Computed values

monoclinic Nb3MoS8 (Cm), freestanding sheet, 1-layer-thick film by PBE+D3(BJ) -> ΔHf -1.0 eV per atom